{"compound": "LiNbO3-type MgTiO3", "space_group": "R3c, No. 161", "method": "GGA-PBEsol", "directionally averaged hole effective mass (harmonic mean) [mₑ]": 1.810}
{"compound": "Sr2ZrPbO6", "space_group": "I4/m, No. 87", "method": "SCAN", "remark": "doubtful", "directionally averaged hole effective mass (harmonic mean) [mₑ]": 1.721}
{"compound": "Mg2CdGeO4", "space_group": "P4mm, No. 99", "method": "rev-vdW-DF2", "directionally averaged hole effective mass (harmonic mean) [mₑ]": 1.346}
{"compound": "Hf2ZrMoO8", "space_group": "Amm2, No. 38", "method": "DFT-LDA", "remark": "doubtful: the gap is so narrow that the bands may be inverted", "directionally averaged hole effective mass (harmonic mean) [mₑ]": 1.677}
{"compound": "SrCaTi2O6", "space_group": "P4mm, No. 99", "system": "(001) biaxial strain, ε = +2.4%", "method": "GGA-PBEsol", "remark": "doubtful", "directionally averaged hole effective mass (harmonic mean) [mₑ]": 1.208}
{"compound": "Zn2PbTe3", "space_group": "P3m1, No. 156", "method": "DFT-LDA", "directionally averaged hole effective mass (harmonic mean) [mₑ]": 0.363}
{"compound": "Sn2Pb3SeTe4", "space_group": "Cm", "method": "DFT-LDA", "remark": "doubtful: the gap is so narrow that the bands may be inverted", "directionally averaged hole effective mass (harmonic mean) [mₑ]": 0.097}
{"compound": "Cs3LuCl3Br3", "space_group": "R3m, No. 160", "system": "P = 1.5 GPa", "method": "GGA-PBEsol", "directionally averaged hole effective mass (harmonic mean) [mₑ]": 2.071}
{"compound": "WMoS3Se", "system": "2D sheet, uniaxial ΔL/L0 = -0.8% along the in-plane direction orthogonal to a shortest lattice vector", "method": "r2SCAN meta-GGA", "remark": "doubtful", "directionally averaged hole effective mass (harmonic mean) [mₑ]": 0.489}
{"compound": "paraelectric LiNbO3", "system": "P = 6 GPa", "method": "DFT-LDA", "remark": "doubtful", "directionally averaged hole effective mass (harmonic mean) [mₑ]": 0.838}
{"compound": "InGa3Te4", "space_group": "P3m1, No. 156", "method": "PBE+D3(BJ)", "remark": "doubtful: the gap is so narrow that the bands may be inverted", "directionally averaged hole effective mass (harmonic mean) [mₑ]": 0.083}
{"compound": "YScGa2O6", "space_group": "P-3m1, No. 164", "method": "r2SCAN meta-GGA", "directionally averaged hole effective mass (harmonic mean) [mₑ]": 1.191}
{"compound": "Ga4Al2P3Sb3", "space_group": "Pmm2, No. 25", "method": "DFT-LDA", "remark": "doubtful: the gap is so narrow that the bands may be inverted", "directionally averaged hole effective mass (harmonic mean) [mₑ]": 0.122}
{"compound": "rutile SnO2", "system": "+2% [100] uniaxial strain, lateral dimensions fixed", "method": "GGA-PBEsol", "directionally averaged hole effective mass (harmonic mean) [mₑ]": 1.472, "uniaxial stress (tension positive) [GPa]": 4.397}
{"compound": "AlBN2", "space_group": "Pmmn", "method": "rev-vdW-DF2", "remark": "doubtful", "directionally averaged hole effective mass (harmonic mean) [mₑ]": 1.052}
{"compound": "GaAlO3", "space_group": "Cm, No. 8", "method": "GGA-PBEsol", "directionally averaged hole effective mass (harmonic mean) [mₑ]": 3.402}
{"compound": "hexagonal BN", "method": "GGA-PBE", "remark": "doubtful", "directionally averaged hole effective mass (harmonic mean) [mₑ]": 0.960}
{"compound": "cubic AlLaO3", "space_group": "Pm-3m", "method": "r2SCAN+rVV10", "remark": "doubtful", "directionally averaged hole effective mass (harmonic mean) [mₑ]": 0.902}
{"compound": "TiSn2Si3O12", "space_group": "P2", "system": "+2% biaxial strain in the (100) plane, other dimensions held", "method": "r2SCAN meta-GGA", "remark": "doubtful", "directionally averaged hole effective mass (harmonic mean) [mₑ]": 6.162}
{"compound": "BaSnHfTiO6", "space_group": "F-43m, No. 216", "method": "LAK", "directionally averaged hole effective mass (harmonic mean) [mₑ]": 0.869}
{"compound": "CaCl2-type CaBr2", "method": "GGA-PBEsol", "remark": "doubtful", "directionally averaged hole effective mass (harmonic mean) [mₑ]": 0.874}
{"compound": "GaAlP2", "space_group": "R3m, No. 160", "system": "(11-20) biaxial strain, ε = +3%", "method": "GGA-PBE", "directionally averaged hole effective mass (harmonic mean) [mₑ]": 0.261, "energy relative to the unstrained structure [meV atom⁻¹]": 19.25, "half-trace of the in-plane stress tensor (compression negative) [GPa]": 4.815}
{"compound": "TlAg3Se2", "space_group": "C2/m, No. 12", "system": "(001) biaxial strain, ε = -0.8%", "method": "r2SCAN meta-GGA", "remark": "doubtful", "directionally averaged hole effective mass (harmonic mean) [mₑ]": 0.348}
{"compound": "YAl3O6", "space_group": "C2/m, No. 12", "system": "(001) biaxial strain, ε = -2.4%", "method": "GGA-PBE", "remark": "doubtful", "directionally averaged hole effective mass (harmonic mean) [mₑ]": 1.204}
{"compound": "LiBaLaHf3O9", "space_group": "P3m1, No. 156", "method": "GGA-PBE", "directionally averaged hole effective mass (harmonic mean) [mₑ]": 1.570}
{"compound": "CuAlC2O6", "space_group": "R-3, No. 148", "method": "revPBE", "remark": "doubtful", "directionally averaged hole effective mass (harmonic mean) [mₑ]": 5.601}
{"compound": "GaAlB2N4", "space_group": "Pmm2, No. 25", "method": "PBE+D3(BJ)", "remark": "doubtful", "directionally averaged hole effective mass (harmonic mean) [mₑ]": 0.928}
{"compound": "YSc2In2N5", "space_group": "Immm, No. 71", "system": "(001) biaxial strain, ε = +0.8%", "method": "GGA-PBE", "remark": "doubtful", "directionally averaged hole effective mass (harmonic mean) [mₑ]": 0.480}
{"compound": "BaSrTi2O6", "space_group": "I4mm", "system": "+1% uniaxial strain along [100]", "method": "GGA-PBEsol", "remark": "doubtful", "directionally averaged hole effective mass (harmonic mean) [mₑ]": 1.116}
{"compound": "W2Mo2SeTe7", "space_group": "P3m1, No. 156", "method": "rev-vdW-DF2", "directionally averaged hole effective mass (harmonic mean) [mₑ]": 1.308}
{"compound": "GaBN2", "space_group": "Pmm2, No. 25", "method": "rev-vdW-DF2", "remark": "doubtful", "directionally averaged hole effective mass (harmonic mean) [mₑ]": 0.680}
{"compound": "GaPSe4", "space_group": "I-4, No. 82", "system": "(001) biaxial strain, ε = -1.2%", "method": "RPBE", "remark": "doubtful", "directionally averaged hole effective mass (harmonic mean) [mₑ]": 0.954}